DFT results

Crystal  Case  Functional  Remark  Smallest-magnitude principal value of the ⁹⁵Mo hyperfine tensor [MHz]  ⁹⁵Mo hyperfine A-tensor eigenvalue with the middle absolute value [MHz]  ⁹⁵Mo hyperfine A-tensor eigenvalue with the largest absolute value [MHz]  Core contribution to the Fermi contact term of ⁹⁵Mo [MHz]
w-AlN  point defect Mo_Al, charge -1, spin 2, about C1 symmetry, nucleus: Mo with 4 N at 2.11 to 2.18 Å, part of the defect and with the most spin  HSE  transition-metal guests' couplings missed their lab check; the orbital term is left out, and may be large  40.3  45.1  69.1  12.9